Q: What does DFT (PBEsol) give for Sr2SiGeF2 [No. 8]?
A: The hole effective mass (harmonic mean over directions) is 1.039 m_0 and the mixing energy relative to SrGeF and SrSiF in the R-3m structure is 5.585 meV atom⁻¹.

Task: estimate the r2SCAN meta-GGA result for the (100) GaCd2AgSe4 surface [No. 121] (film thickness 9.0 Å).
Answer: VBM depth below vacuum 6.04 eV

Q: What does HSE06 hybrid DFT give for the point defect P(Te) (site 1 of 2) in BiIn4Te3 [No. 139] (substitution level 1/12)?
A: The mean density of states in a window of roughly ±0.4 eV centred on EF is 0.291 states/eV per atom.

Q: What does rev-vdW-DF2 give for the point defect Ni(Pd) (next to 6 Sn and 3 Y) in SnPdY [No. 157] (substitution level 1/9)?
A: The mean density of states in a window of roughly ±0.4 eV centred on EF is 0.421 states/eV per atom.

Q: What does HSE06 hybrid DFT give for the neutral point defect v(H) (site 1 of 2) in triclinic hilgardite (Ca2H2B5O10Cl) [No. 1] (pure-element reservoirs, 40-atom supercell) (remark: doubtful: it includes the strain energy of another functional's geometry)?
A: The E_form is 3.08 eV.

Task: estimate the rev-vdW-DF2 result for the (10-10) GaHf2N surface [No. 194] (film thickness 8.3 Å) (remark: doubtful: it includes the strain energy of another functional's geometry).
Answer: E_surf 2.55 J m⁻²

Q: What does OFR2 give for the neutral point defect v(Se) (next to 3 Ca and 3 La) in La5Ca3Se8 [No. 166] (periodic cell with 32 atoms)?
A: The mean density of states in a window of roughly ±0.4 eV centred on EF is 0.523 states/eV per atom.

Task: estimate the MACE-MPA-0 (machine-learned potential) result for Zr2PtGe [P21/m].
Answer: shear modulus (VRH average) 51.42 GPa, Hill-averaged Young's modulus 136.2 GPa, Poisson's ratio (Voigt–Reuss–Hill average) 0.324, isotropic aggregate VP 4.561 km s⁻¹, aggregate shear-wave velocity VS 2.328 km s⁻¹ and Debye temperature from elastic constants 287.5 K

Q: What does rVV10 give for an atomically thin sheet of NbSiSe [No. 129] (2-layer)?
A: The mean density of states in a window of roughly ±0.2 eV centred on EF is 0.442 states/eV per atom.

Q: What does DFT-LDA give for Sn3Ge3Se4Te2 [No. 8]?
A: The shear modulus (VRH average) is 26.84 GPa, the Hill-averaged Young's modulus is 66.90 GPa and the Poisson's ratio (Voigt–Reuss–Hill average) is 0.246.

Task: estimate the DFT-LDA result for the point defect Sb(S) (site 3 of 4) in Mo3MgS4 [No. 2] (substitution level 1/16) (remark: doubtful: it includes the strain energy of another functional's geometry).
Answer: substitutional energy 2.69 eV

Q: What does HSE06 hybrid DFT give for the (100) Al2ZnAu2 surface [No. 59] (film thickness 10.7 Å)?
A: The computed bandgap is 0.00 eV.

Q: What does HSE06 hybrid DFT give for the (100) LiRbBr2 surface [No. 71] (film thickness 4.3 Å)?
A: The computed smallest direct gap is 5.485 eV.

Task: estimate the MS0 result for the point defect Zr(Ti) in Ti2HfB4 [No. 71] (substitution level 1/10) (remark: doubtful: it includes the strain energy of another functional's geometry).
Answer: substitutional energy 0.63 eV

Q: What does HSE06 hybrid DFT give for the (110) MgCa2Ba surface [No. 99] (film thickness 11.6 Å) (remark: doubtful: it includes the strain energy of another functional's geometry)?
A: The E_surf is 0.43 J m⁻².

Task: estimate the WC result for the point defect Nb(W) in WN2 [No. 227] (substitution level 1/8).
Answer: substitutional energy 0.17 eV

Q: What does HISS+SOC give for the (001) VSr2N3 surface [No. 15] (film thickness 18.3 Å)?
A: The EA is 1.62 eV.

Q: What does SOGGA give for the (010) NiNb4 surface [No. 69] (film thickness 8.6 Å)?
A: The vacuum work function is 4.26 eV.

Task: estimate the DFT (PBEsol) result for Co2SrO3 [No. 65] (remark: doubtful: it relaxed to a cell whose proportions differ from the given one's by over 8%).
Answer: magnetic moment 0.51 Bohr magnetons per atom

Q: What does r2SCAN meta-GGA give for a neutral Ta vacancy (next to 7 Ta and 7 W) in Ta7W5 [Cmmm] (24-atom cell)?
A: The largest atomic shift in the host crystal is 0.062 Å.

Q: What does HSE06 hybrid DFT give for NbPd14Al [P4/mmm]?
A: The mean density of states in a window of roughly ±0.4 eV centred on EF is 0.612 states/eV per atom.

Task: estimate the DFT (PBEsol) result for NiPtFe2 [No. 166].
Answer: lowest q = 0 optical phonon frequency ν_opt (minus sign if imaginary) 75.77 cm-1

Q: What does DFT (PBEsol) give for the point defect Ge(In) in InRbAs [No. 12] (substitution level 1/12)?
A: The computed energy gap between occupied and unoccupied states is 0.000 eV.

Task: estimate the DFT-LDA result for the point defect Nb(Ti) (site 2 of 2) in Al5MoTi2 [No. 123] (substitution level 1/8) (remark: doubtful: it includes the strain energy of another functional's geometry).
Answer: substitutional energy 0.30 eV

Task: estimate the DFT (PBEsol) result for a neutral N vacancy (next to 3 Nb and 3 Ti) in TiNbWN3 [P3m1] (24-atom cell).
Answer: mean density of states in a window of roughly ±0.4 eV centred on EF 0.410 states/eV per atom

Task: estimate the HSE06 hybrid DFT result for the point defect P(As) in gasparite-(La) (LaAsO4) (substitution level 1/4).
Answer: computed width of the largest electronic gap close to EF 6.451 eV and computed energy gap between occupied and unoccupied states 6.451 eV

Q: What does DFT (PBEsol) give for the (100) Pt2ThB2C surface [No. 139] (film thickness 7.6 Å)?
A: The E_surf is 2.30 J m⁻².

Task: estimate the r2SCAN meta-GGA result for the (11-20) PbPdF6 surface [No. 166] (film thickness 3.7 Å).
Answer: VBM depth below vacuum 8.37 eV

Task: estimate the r²SCAN+SOC result for the point defect Bi(Ge) (5-fold site) in Pd4La3Ge4 [No. 12] (substitution level 1/12) (remark: doubtful: it includes the strain energy of another functional's geometry).
Answer: substitutional energy 0.68 eV

Task: estimate the DFT (PBEsol) result for Ir2W3NbTa4 [No. 38] (remark: doubtful: it relaxed to a cell whose proportions differ from the given one's by over 8%).
Answer: ΔEf -0.25 eV atom⁻¹

Task: estimate the DFT (PBEsol) result for the neutral point defect v(Pd) in In2Au5Pd [No. 55] (pure-element reservoirs, 32-atom supercell).
Answer: E_form 0.83 eV

Task: estimate the DFT (PBEsol) result for MgPb4Se5 [C2/m] (remark: without LO-TO splitting).
Answer: highest phonon wavenumber at q = 0 (without LO–TO splitting) 192 cm-1